Simulation summary

According to r²SCAN+rVV10, an m-Hf<sub>0.5</sub>Zr<sub>0.5</sub>O<sub>2</sub> (011) slab in vacuum (P21/c, 8 cation layers) (Hf and Zr in alternate planes, with 1 × (O added as a peroxide) on each face per 38 Å² cell) (remark: not checked against measurements) has a CN_eff (cation layer 7 from the higher-E<sub>vac</sub> side) of 6.5 and a CN_eff (cation layer 8 from the higher-E<sub>vac</sub> side) of 5.5.